Q: What does r2SCAN meta-GGA give for the (110) tetragonal Ga1 Pt1 V1 surface [#107] (thickness t = 7.8 Å)?
A: The workfunction is 4.50 eV.

Q: What does DFT (PBEsol) give for the neutral boron vacancy (site 6 of 8) in monoclinic B8 Co3 Fe5 [#6] (32-site supercell)?
A: The density of states N(E) averaged over approximately EF ± 0.4 eV is 0.741 states/eV per atom, the spin polarisation in the vicinity of the Fermi level is -53.97 %, the cell spin magnetic moment is 13.28 Bohr magnetons and the maximum site-projected spin moment is 1.653 Bohr magnetons.

Task: estimate the HSE06 hybrid DFT result for the (101) tetragonal Bi3 C2 Sc6 surface [#139] (thickness t = 13.0 Å).
Answer: workfunction 3.09 eV

Q: What does r2SCAN+rVV10 give for rhombohedral Cl6 Li2 Os1 [#148]?
A: The net spin moment is 0.22 μB/atom.

Q: What does rev-vdW-DF2 give for orthorhombic Ni10 Se4 Si1 Sn1 [#65]?
A: The density of states N(E) averaged over approximately EF ± 0.4 eV is 0.614 states/eV per atom and the excess enthalpy over a mechanical mixture of I4/mmm Ni5SnSe2 and I4/mmm Ni5SiSe2 is 15.83 meV/atom.

Q: What does rVV10 give for monoclinic F2 H2 Sn1 [#4]?
A: The mean interlayer spacing ⟨d⟩ is 5.438 angstrom.

Q: What does HSE06 hybrid DFT give for rhombohedral Ba2 Lu4 O9 Sr1 [#146]?
A: The calculated VBM–CBM gap is 5.11 eV.

Task: estimate the TM result for tantalum-site bismuth (next to 4 Ta and 12 V) in trigonal Hf1 Ta3 V8 [#156] (11.1% Bi doping).
Answer: density of states N(E) averaged over approximately EF ± 0.4 eV 1.193 states/eV per atom